crystal & space group & system & functional & remark & result \\
\hline
YAg2In & - & thin (110)-oriented layer, about 10 Å thick, with gold in place of the outermost silver & DFT-PBEsol & - & work function Φ 3.73 eV \\
Ta2VO6 & P42/mnm & Mo substituting for V, 1 in 4 & BEEF-vdW & not the ground state; doubtful: the moment doesn't fit the electron count, so bands are partly filled on this k-mesh & total spin moment ms of the cell 9.398 μB; largest local magnetic moment (spin contribution) 2.374 μB \\
Zr2ZnIn(100) & I4/mmm & 4.3 Å thick & DFT-PBEsol & - & DOS within ~0.2 eV of EF 1.835 states/eV per atom \\
ordered PtCoSi0.5Ge0.5 & P4mm & Ga_Si center, 1-in-4 replacement & r2SCAN+rVV10 & - & DOS within ~0.4 eV of EF 0.516 states/eV per atom; spin polarisation in the vicinity of the Fermi level -57.20 %; total spin moment ms of the cell 7.642 μB; largest local magnetic moment (spin contribution) 1.478 μB \\
BaIr4In6 & - & thin (001)-oriented layer, ~10 Å thick, indexed on the ordered crystal's axes & mBEEF & - & DOS within ~0.2 eV of EF 0.678 states/eV per atom \\
TaTi2Fe3As3 & Amm2 & - & DFT (LDA) & - & DOS within ~0.4 eV of EF 0.853 states/eV per atom \\
BaY2Ag3 & P4/mmm & - & DFT-r2SCAN & - & heat of formation -0.28 eV per atom \\
LaCuZnGa2(100) & I-4m2 & 8.5 Å thick & DFT-r2SCAN & - & DOS within ~0.2 eV of EF 0.605 states/eV per atom \\
Mg3Cd2ZnTe6 & P-4m2 & Bi_Te center (site 2 of 3), 1-in-24 replacement & SevenNet-0 (machine-learned potential) & - & energy of substitution 1.39 eV \\
La2LuScO6 & P-6m2 & F substituting for O (next to 3 Lu), 1 in 24 & DFT-HSE06 & doubtful: the cell, or its vacuum, may be too small for this result & energy of substitution 0.76 eV \\
Mn3Co & P63/mmc & Ni_Mn center, 1-in-18 replacement & DFT-HSE06 & - & DOS within ~0.4 eV of EF 0.575 states/eV per atom \\
Ta5Mo4 & P-3m1 & Hf_Ta center (site 3 of 3), 1-in-20 replacement & r2SCAN+SOC & doubtful: it includes the strain energy of another functional's geometry & energy of substitution 0.59 eV \\